Simulation summary

At the DFT-PBEsol level, the (010) TiVS3 surface (space group P21/m) (d_slab = 9.7 Å) shows a surface energy γ of 1.01 J/m2. According to DFT-PBEsol, the (11-20) ScVB4 surface (space group P6/mmm) (d_slab = 4.5 Å) has a surface energy γ of 3.68 J/m2. At the rMS-RPBEl level, the (111) Ti3Sb surface (space group Pm-3m) (d_slab = 9.5 Å) (remark: doubtful: it includes the strain energy of another functional's geometry) shows a surface energy γ of 1.40 J/m2. At the DFT-HSE06 level, the (101) surface of stishovite (SiO2) (space group P42/mnm) (9.0 Å film) shows a surface energy γ of 2.03 J/m2. Experiment gives SiO2 (amorphous) a mean surface energy of 0.26 J/m² (siloxane (Si-O-Si) surface). According to HISS, the (010) surface of Sr4SbBr5 (space group C2/m) (9.2 Å film) (remark: doubtful: it includes the strain energy of another functional's geometry) has a surface energy γ of 0.40 J/m2. According to HISS, the (010) surface of Nb2W2Mo (space group Fmm2) (9.0 Å film) (remark: doubtful: it includes the strain energy of another functional's geometry) has a surface energy γ of 3.24 J/m2. At the SevenNet-l3i5 (machine-learned potential) level, the (010) NbCo6Al5 surface (space group Cmmm) (d_slab = 18.3 Å) shows a surface energy γ of 1.79 J/m2. At the DFT-PBEsol level, the (100) Pb4SnTe5 surface (space group I4/mmm) (d_slab = 6.8 Å) shows a surface energy γ of 0.50 J/m2. According to DFT-PBEsol, the (100) Sr2ZnPAs surface (space group Cmc21) (d_slab = 4.2 Å) has a surface energy γ of 0.85 J/m2. At the vdW-DF2 level, the (001) RuGeSi surface (space group P4/nmm) (d_slab = 21.5 Å) (remark: doubtful: it includes the strain energy of another functional's geometry) shows a surface energy γ of 0.47 J/m2. According to DFT-HSE06, the (001) surface of HfNbSn (space group I4/mmm) (15.2 Å film) (remark: doubtful: it includes the strain energy of another functional's geometry) has a surface energy γ of 1.25 J/m2. At the r2SCAN+SOC level, the (101) VWSn surface (space group I4/mmm) (d_slab = 9.4 Å) (remark: doubtful: it includes the strain energy of another functional's geometry) shows a surface energy γ of 2.16 J/m2. According to DFT-PBEsol, the (101) V5Se4 surface (space group I4/m) (d_slab = 9.2 Å) has a surface energy γ of 1.55 J/m2. According to MACE-MPA-0 (machine-learned potential), the (0001) Mn2Fe2Co surface (space group R-3m) (d_slab = 9.9 Å) has a surface energy γ of 2.74 J/m2. According to DFT-HSE06, the (110) surface of RuPtNi2Al2 (space group P4mm) (3.9 Å film) (remark: doubtful: it includes the strain energy of another functional's geometry) has a surface energy γ of 1.88 J/m2. At the PET-OMat-S (machine-learned potential) level, the (110) Sc2InAlN4 surface (space group P4mm) (d_slab = 11.1 Å) shows a surface energy γ of 0.78 J/m2.